Pt3Ag2Cu2 (C2/m) was studied in DFT (PBEsol), where its density equals 15.21 g/cm³, its mean distance to the nearest neighbour equals 2.655 Å, its lattice constant a equals 9.033 Å, its lattice constant b equals 2.756 Å, its lattice constant c equals 8.166 Å and its β of the conventional cell equals 94.37 °.

NbRu7 (Fm-3m) was studied in r2SCAN meta-GGA, where its density equals 11.82 g/cm³, its mean distance to the nearest neighbour equals 2.709 Å, its lattice constant a equals 7.663 Å and its mean distance from the Nb site to its 12 nearest neighbours equals 2.709 Å.

FePdNi6 (P4/mmm) was studied in DFT (PBEsol), where its density equals 9.653 g/cm³, its mean distance to the nearest neighbour equals 2.464 Å, its lattice constant a equals 5.026 Å, its lattice constant c equals 3.504 Å and its mean distance from the Pd site to its 12 nearest neighbours equals 2.526 Å.

LiYI4 (P-1) was studied in r2SCAN+D3(BJ), where its density equals 4.507 g/cm³, its mean distance to the nearest neighbour equals 2.965 Å, its lattice constant a equals 8.560 Å, its lattice constant b equals 9.567 Å and its lattice constant c equals 12.12 Å.

Within HSE06 hybrid DFT, Sr2Ti2SnO8 (C2/m) is found to have a density of 4.769 g/cm³, a mean distance to the nearest neighbour of 2.026 Å, a lattice constant a of 11.80 Å, a lattice constant b of 6.153 Å, a lattice constant c of 5.308 Å and a β of the conventional cell of 110.7 °.

Within r2SCAN meta-GGA, BaCuZn2 (R3m) is found to have a density of 5.851 g/cm³, a mean distance to the nearest neighbour of 2.704 Å, a lattice constant a of 4.331 Å, a lattice constant c of 17.38 Å and a shortest distance from Cu to another atom of 2.510 Å.

LuBiO4 (I4_1/amd) was studied in HSE06 hybrid DFT, where its density equals 8.235 g/cm³, its mean distance to the nearest neighbour equals 2.025 Å, its lattice constant a equals 7.218 Å, its lattice constant c equals 6.934 Å and its mean distance from the Bi site to its 4 nearest neighbours equals 1.977 Å.

Ti2ScN (P6_3/mmc) was studied in DFT (PBEsol), where its density equals 4.389 g/cm³, its mean distance to the nearest neighbour equals 2.318 Å, its lattice constant a equals 3.019 Å, its lattice constant c equals 14.84 Å and its mean distance from the Ti site to its 3 nearest neighbours equals 2.084 Å.

Within r2SCAN meta-GGA, Zr6MnAu (Pmmm) is found to have a density of 8.067 g/cm³ and a mean distance to the nearest neighbour of 2.901 Å.

Within r2SCAN meta-GGA, Ta2Ru3 (C2/m) is found to have a density of 14.35 g/cm³, a mean distance to the nearest neighbour of 2.675 Å, a lattice constant a of 8.888 Å, a lattice constant b of 3.833 Å, a lattice constant c of 6.242 Å and a β of the conventional cell of 133.6 °.

Within DFT (PBEsol), CeAu2Sn2 (I4/mmm) is found to have a density of 10.89 g/cm³, a mean distance to the nearest neighbour of 2.866 Å, a lattice constant a of 4.614 Å, a lattice constant c of 11.05 Å and a mean distance from the Sn site to its 5 nearest neighbours of 2.703 Å.

HfTaNb2Ni4Si8 (I4mm) (magnetic moments reversed on every other (101) plane) was studied in DFT (PBEsol), where its density equals 7.597 g/cm³ and its mean distance to the nearest neighbour equals 2.440 Å.